Simulation summary

With r2SCAN, we obtain for a freestanding sheet of monoclinic arsenic(III) telluride (thickness of 2 layers) a conduction band minimum below the vacuum level of 4.2 eV.
Calculations on the silicon carbide(11-20) surface in No. 156 (6.2 Å slab) with PBEsol yield a work function Φ of 4.9 eV. Experiment gives SiC (hexagonal, P63mc) a work function of 4.4 eV (300 K).
With r2SCAN, we obtain for an iridium dopant on a platinum site in Al3NiPtCo in No. 12 (substituted fraction x = 1/4) (remark: doubtful: it includes the strain energy of another functional's geometry) a ΔE_sub of -0.2 eV.
With r2SCAN, we obtain for the La3SiI5(100) surface in No. 2 (7.8 Å slab) a γ_surf of 0.3 J m⁻².